Simulation summary

According to HSE06, the H interstitial near the Al2O3/4H-SiC(0001) interface (5.1 Å inside 4H-SiC at interface 2 with Al2O3 (C face, (000-1)), bonds to 1 C plus 1 Si in the +1 charge state and to 3 Si in the -1 charge state) (remark: one site in one model; shallow levels aren't counted) has an equilibrium charge state for EF = E_VBM of 4H-SiC of 1 e and a thermodynamically stable charge state with the Fermi level at the 4H-SiC CBM of -1 e.

At the DD-PBE0 on HSE06 geometries level, Co_Si in zincblende SiGe (F-43m, No. 216) (an ordered alloy, charge -1, spin 1, about Cs symmetry, nucleus: Si with 4 Ge at 2.41 to 2.42 Å, 3.9 Å from the atom with the most spin, mean of 2 alike) (remark: rough, as it's sensitive to the k-mesh; the isotropic part lacks core polarization) shows an isotropic hyperfine interaction with the ²⁹Si nucleus of -3.51 MHz and an axial component b of the ²⁹Si hyperfine tensor (A∥ = a + 2b) of 0.52 MHz.

According to r2SCAN, the (N_P–V_Ga) defect complex in 3C-GaP (charge -1, C3v symmetry, local vibrational mode: the 2nd highest of 2, in a phonon gap) (remark: the cell may be too small) has a kinetic energy distribution (KED) fraction for the N atom in the defect of 0.52, a maximum kinetic energy distribution (KED) fraction among the 3 gallium atoms 1.93 Å from the defect's nitrogen of 0.07, a squared amplitude of the normalized mass-weighted eigenvector on a Ga atom 1.93 Å from the defect N, 2nd largest of 3 such values of 0.07, a kinetic energy fraction of the mode localised on the 3rd largest contributor of the 3 Ga neighbours at 1.93 Å from the defect N of 0.07 and a displacement angle θ relative to ⟨111⟩ (defect N) of 0 degrees.

According to a mean-field microkinetic model on optB88-vdW//rev-vdW-DF2 (worse than guessing on published processes), thermal ALD, film: CoSi2, starting surface: CoSi2(111), Si-terminated, pulse sequence: CoH(PF3)4, SiH2I2 (doses: 10 Pa for 2 s then 100 Pa for 10 s, with 5 s purges) (remark: this model missed its lab check; growth from the precursor alone may be false; unlimited, CVD-like growth from an endless supply of gas) has a net Co loading per cycle at T = 300 °C of 0.26 atoms/nm² and a net Si loading per cycle at T = 300 °C of 0.53 atoms/nm².

According to HISS, a regular Si-Si bond near the SiO2/relaxed Si0.25Ge0.75(001) interface (1.3 Å into the Si0.25Ge0.75 from interface 2, at a site bonded to 1 Ge + 2 O + 1 Si, Fermi level at the VBM of Si0.25Ge0.75) (remark: one site in one model; not checked against measurements) has an E_form in charge state q = 0, referenced to the as-built neutral configuration of 0.00 eV.

At the r2SCAN level, the (Al_Ge–Si_Ge) defect complex in quartz-type GeO2 (charge -1, C1 symmetry, local vibrational mode: the 5th highest of 11, in a phonon gap) shows a tilt of the defect Si atom's oscillation direction away from the c-axis of 49 degrees.

According to r2SCAN, the 10 O atoms (those within 4 Å of the defect) at an O vacancy (charge +2; the missing O was bonded to 2 In and 1 Ga; nearest metals In at 2.1 Å, In at 2.4 Å, Ga at 2.8 Å, Ga at 3.1 Å and Zn at 3.3 Å) in amorphous indium gallium zinc oxide with an atomic ratio of In:Ga:Zn = 2:3:1 (remark: not checked against measurements; a learned potential made the glass; includes a lasting rearrangement of the glass; without the cell's charged background, about 0.2 eV higher per unit of positive charge) has a mean O 1s ΔBE (initial state, same atoms, defective minus defect-free) of 0.01 eV.

At the LDA level, an α-In2Se3-type monolayer of In2Se2Te (Se-In-Te-In-Se from the bottom) (in a form that is polar, but stacked as AbBaC, on its own relaxed lattice) (remark: not checked against measurements; rough, as the gap is nearly or fully closed; the gap closes away from the polar form, so it's sensitive to the k-mesh) shows an E − E_polar of 7.29 meV per 5-atom cell.

At the PBEsol ΔSCF on r2SCAN+rVV10 geometries level, an O atom (bonded to C and Hf, and to Cu of the surface; one of 2 alike) of intact adsorbed Hf(OtBu)4 on bare (111)-oriented copper surface (areal coverage of 0.67 per square nanometer) (remark: its lab check passed, but had no case like this) shows an O 1s core-level binding energy (CLBE, Fermi-level reference, aligned to one measured peak) of 530.78 eV.

At the r2SCAN ΔSCF on r2SCAN+rVV10 geometries level, a surface Ti atom (bonded to 8 Si, and to Cl of the adsorbate; 0.1 Å above the adsorbate-free surface's top heavy atom) beside reacted SiH3Cl (split into SiH3 (on Si and Ti) and Cl (on Ti)) on clean C54 TiSi2(001) surface (areal coverage of 0.64 per square nanometer) (remark: its lab check passed, but had no case like this; the thin slab distorts; the surface is metastable, as it has a lower form; other products may be lower) shows an EB(Ti 2p3/2) − EB(substrate Ti 2p3/2) of 0.84 eV, an initial-state term of ΔEB(Ti 2p3/2) relative to the substrate line of 1.07 eV and a core-hole screening contribution to the Ti 2p3/2 BE shift relative to the substrate signal of -0.23 eV.

According to r2SCAN+rVV10, one adsorbed Pt atom on a (111)-oriented Ir substrate compressed by 1.5% along both in-plane directions has a shortest adatom–Ir bond length at the saddle point of the hop with the lowest activation energy of 2.49 angstrom, a zTS − z_top(clean) for the lowest-barrier hop of 2.08 angstrom, a Bader partial charge at the lowest-barrier hop's transition state of -0.14 e and an absolute Hirshfeld spin moment of the adatom at the saddle point of the easiest hop of 0.00 Bohr magnetons.

At the PBEsol level, Nb on W's site next to P on Se's site in 2H-WSe2 (P63/mmc) (2H polytype, at the measured lattice, charge 0, Cs symmetry, local vibrational mode: the 3rd highest of 3, mainly a stretch of W-P) shows a harmonic vibrational frequency of 350 cm-1.

According to HSE06, the (Ge_Al–Ti_Al) defect complex in wurtzite AlN (charge state +1, total spin 1/2, point group approx. Cs) has a combined contribution of all aluminum atoms to the net spin magnetisation of 0.04 electrons, a combined contribution of all germanium atoms to the net spin magnetisation of 0.01 electrons, a combined contribution of all nitrogen atoms to the net spin magnetisation of 0.08 electrons and a combined contribution of all titanium atoms to the net spin magnetisation of 0.87 electrons.

According to RPBE//r2SCAN+rVV10, the etch reaction ScF3(s) + H2O(g) → ScF2(OH)(g) + HF(g) of ScF3(s) (Pm-3m) (remark: only r2SCAN+rVV10 has a lab check's verdict) has an energy change of the overall reaction per etched atom of 3.10 eV.

At the DD-PBE0 on HSE06 geometries level, Y on C's site in C (Fd-3m) (charge 0, spin 1/2, about Cs symmetry, nucleus: C with 4 C at 1.49 to 1.59 Å and 1 Y at 2.43 Å, 1.49 Å from the atom with the most spin, mean of 2 alike) shows a ¹³C Fermi contact term a of -12.5 MHz, a dipolar part of the ¹³C hyperfine interaction, (A∥ − A_iso)/2 of 1.21 MHz and an integrated spin magnetization in the atom's Voronoi volume of 0.001 electrons.

At the DD-r2SCAN level, the (Ti_Mg–V_O) defect complex in MgO (magnesium oxide) (Fm-3m, No. 225) (lowest-energy structure taken separately for each charge) (remark: the supercell may bias an open shell's anisotropy; not checked against measurements) shows a minimum dE_f/dε over defect orientations for biaxial tensile strain in the (001) plane, q = +1, EF at the VBM of -80 meV/%, a largest (most positive) strain derivative of the formation energy among defect orientations, (001) biaxial tension, charge state +1, Fermi level at the valence band maximum of -43 meV/%, a minimum ∂E_form/∂ε over orientations, uniaxial tension along [110] with lateral relaxation, charge state +1, Fermi level at Ev of -37 meV/% and a max ∂E_form/∂ε for [110] uniaxial stress, tension positive, maximum taken over orientations, charge state q = +1, εF = VBM of -20 meV/%.

According to r2SCAN+rVV10, the reaction F(g) → F(surface) on initially clean W(100) after adsorption of 7.5 F atoms per nm² (surface unit cell of 0.80 nm²) (remark: this method missed its lab check; r2SCAN+rVV10's magnetism here may be an artefact) has a mean energy of reaction for building up this coverage from zero of -5.66 eV.

According to rev-vdW-DF2, the band of the rock of CH3 bonded to C (mixed with the bend of CH bonded to two C and N; C-C stretch of CH3 bonded to C; the 2nd highest in wavenumber of 8 such; 4 modes per cell) at the reacting site after the step SiH3(NiPr2) → SiH3* + NiPr2* on Mo(110) with no preadsorbed species (1.1 nm² supercell) (remark: such values missed their lab check in r2SCAN+rVV10; the product may have lower forms) has a harmonic freq. (intensity-weighted avg.) of 1088 cm-1.

According to optB88-vdW//rev-vdW-DF2, the reaction SiBrCl2* → SiCl2* + Br* on Si-terminated HfSi(210) (axes b < c < a) (remark: the same calculation in rev-vdW-DF2 missed its lab check) has a reaction barrier measured from the adsorbed reactant of 0.04 eV.

According to r2SCAN, Ar_i in Pd (Fm-3m, No. 225) (other low-energy configuration (not the ground-state site), Ar next to 6 Pd, Pd host atoms pushed off lattice sites, d = 1.38 Å to nearest ideal Pd site) (remark: run without spin, though r2SCAN would give the crystal moments) has an Ar LVM energy (lowest of 3 modes, fixed host) of 19 meV, an intermediate ħω of the three localized Ar modes in a rigid host lattice of 21 meV and a vibrational quantum hν of Ar in a rigid host (stiffest of three modes) of 49 meV.

At the r2SCAN+rVV10 level, a metal-ferroelectric-metal stack of (111)-oriented Pca2_1 Hf0.5Zr0.5O2 and Ir(111) electrodes at zero bias (6 cation planes thick, ordered alloy, fcc Ir strained to fit the film, abrupt single-domain model, polarization counted from cubic fluorite, polarized from bottom to top, with one O vacancy just above cation plane 4 from the bottom (by its place in the cubic fluorite), on a site that is threefold in the bulk, one per 45 Å², neutral cell, planes counted from the interface that the polarization points away from) (remark: not checked against measurements; the defect may be spread over several sites) shows a defect-induced band-edge shift in cation plane 1 (referenced to EF) of 0.02 eV, a defect-induced band-edge shift in cation plane 2 (referenced to EF) of -0.02 eV, a defect-induced band-edge shift in cation plane 3 (referenced to EF) of -0.29 eV, a defect-induced band-edge shift in cation plane 4 (referenced to EF) of -0.34 eV, a defect-induced band-edge shift in cation plane 5 (referenced to EF) of -0.31 eV and a defect-induced band-edge shift in cation plane 6 (referenced to EF) of -0.09 eV.

At the binary-encounter-Bethe (BEB) theory on G0W0 levels//ωB97X-D3(BJ) level, gaseous Hf(SiMe3)Cl3 (name: trichloro(trimethylsilyl)hafnium) (remark: not checked against measurements) shows a total ionization cross section at an incident electron energy of 10 eV of 0.265 Å², a total ionization cross section at an incident electron energy of 12 eV of 0.915 Å², a total ionization cross section at an incident electron energy of 15 eV of 4.27 Å², a total ionization cross section at an incident electron energy of 20 eV of 11.3 Å², a total ionization cross section at an incident electron energy of 30 eV of 20.4 Å² and a total ionization cross section at an incident electron energy of 50 eV of 26.9 Å².

According to r2SCAN+rVV10, an O atom (bonded to C and Hf; one of 2 alike) of intact adsorbed Hf(OiPr)4 on hydroxylated monoclinic HfO2(-111), with 2.3 terminal OH and 2.3 bridging OH per nm² (coverage 0.57 per nm²) has a bonded O–C distance of 1.40 angstrom, a bonded O–Hf distance of 1.92 angstrom and a height above the topmost non-hydrogen atom of the adsorbate-free surface of 2.0 angstrom.

At the r2SCAN level, an O atom (bonded to 3 In and 1 Zn; 3.71 Å from the defect) at interstitial H (charge +1; as a hydroxyl; nearest metals Ga at 2.4 Å, In at 2.6 Å, In at 2.7 Å, Zn at 2.8 Å and In at 3.0 Å) in amorphous indium gallium zinc oxide with an atomic ratio of In:Ga:Zn = 3:1:1 (remark: not checked against measurements; a learned potential made the glass; without the cell's charged background, about 0.2 eV higher per unit of positive charge; with the core hole its sign may differ) shows an initial-state contribution to the O 1s binding energy shift from the average over O atoms in the defect-free film of 0.18 eV and an initial-state contribution to the O 1s binding energy shift, referenced to the same atom with no defect present of 0.23 eV.

At the HSE06 on r2SCAN geometries level, a Ga atom (neighbours O at 1.87, 1.88, 2.12 and 2.16 Å; H at 1.59 Å; nearest metal Zn at 3.00 Å; 1.59 Å from the defect) at an O vacancy holding one H (charge +1; as H on metal; the missing O was bonded to 1 In and 2 Ga; nearest metals Ga at 1.8 Å, In at 2.3 Å, Zn at 2.8 Å, Zn at 2.8 Å and Zn at 3.1 Å) in amorphous indium gallium zinc oxide with an atomic ratio of In:Ga:Zn = 1:2:1 (remark: such values missed their lab check; a learned potential made the glass) shows a gallium-71 quadrupolar coupling C_Q of 31.0 MHz and a ηQ of 0.51.

According to DD-r2SCAN, Ga on In's site next to N on O's site in bixbyite In2O3 (Ia-3) (in its lowest form at each charge) (remark: not checked against measurements) has a lowest eigenvalue of the elastic dipole tensor in charge state +1, with the Fermi level at the VBM (positive for lattice expansion) of -13.7 eV, an intermediate principal double-force moment of the defect (elastic dipole, positive = expansive), charge +1, Fermi level at the top of the valence band of -4.8 eV and a P1 in the +1 charge state for EF = Ev (elastic dipole principal values ordered P1 ≥ P2 ≥ P3, positive for dilatation of the crystal) of 3.0 eV.

According to DD-PBE0 on HSE06 geometries, N on O's site next to N on O's site in θ-Al2O3 (C2/m) (charge +1, spin 1/2, on the O site with 3 Al at a mean 1.79 Å and the O site with 3 Al at a mean 1.79 Å, about C2h symmetry, nucleus: O with 3 Al at 1.73 to 1.91 Å, 3.22 Å from the atom with the most spin, mean of 4 alike) (remark: this charge is never the stable one) has a ¹⁷O isotropic hyperfine coupling constant of -0.27 MHz, a ¹⁷O anisotropic hfi parameter (A∥ − a)/2 of -0.56 MHz, a quadrupolar coupling constant χ of oxygen-17 of 3.25 MHz and an integrated spin magnetization in the atom's Voronoi volume of 0.002 electrons.

At the rev-vdW-DF2 level, splitting of chemisorbed CH2CHCHCH into adsorbed CHCHCHCH and a hydrogen adatom on Al-terminated Ni2Al3(10-11) (remark: this method missed its lab check) shows a reaction barrier measured from the adsorbed reactant of 1.39 eV.

According to r2SCAN ΔSCF on r2SCAN+rVV10 geometries, a Zr atom (bonded to 4 N, and to 2 O of the surface) of intact adsorbed Zr(NEtMe)4 on bare monoclinic ZrO2(-111) (coverage 0.75 per nm²) (remark: its lab check passed, but had no case like this; less sure for a transition metal in a compound) has an EB(Zr 3d5/2) − EB(substrate Zr 3d5/2) of -1.05 eV, an initial-state term of ΔEB(Zr 3d5/2) relative to the substrate line of -0.93 eV and a core-hole screening contribution to the Zr 3d5/2 BE shift relative to the substrate signal of -0.12 eV.

According to LAK with a full core hole on r2SCAN geometries, an O atom (neighbours Zn at 1.97 Å (which has 4 O), In at 2.10 Å (5 O), In at 2.13 Å (6 O), Zn at 2.19 Å (5 O)) in amorphous indium gallium zinc oxide with an atomic ratio of In:Ga:Zn = 2:1:3 (no defects, quench #6, broadening = 1 eV, energy calibrated to expt. ZnO peak) (remark: not checked against measurements; a learned potential made the glass) has a maximum cross-section σ_max of the 1st of 3 O K-edge absorption peaks of 1.16 Mb, an O K-edge XAS peak cross-section (peak 2 of 3) of 0.71 Mb and an O K-edge XANES peak cross-section (peak 3 of 3) of 0.38 Mb.

At the ωB97M-V/SMD//B3LYP-D4 level, TS2 of aqueous Si-N scission by HF2⁻ (silicon nitride modeled as the cluster Si(OH)3-NHSiH3) (no further explicit waters, etchant at 1 mol/L, associative path; at this point: H transfer) shows a Si-N Wiberg bond order (bond to the leaving group) of 0.54, an IAO atomic charge at the Si centre of 1.89 e and an IAO charge on the leaving N of -1.04 e.

According to r2SCAN+rVV10, SrTiO3(001) (tetragonal, SrO-terminated), bare before adsorption of 5.0 HF per nm² (surface unit cell of 1.21 nm²) (remark: a rebuilt layer, which a real surface needn't reach; from a provisional projection) has an arithmetic mean of the H-O ICOHP over added H atoms bonded to 1 O of -9.60 eV and an ICOBI-derived mean bond order of H–O bonds formed by added H having 1 O in the first coordination shell of 0.72.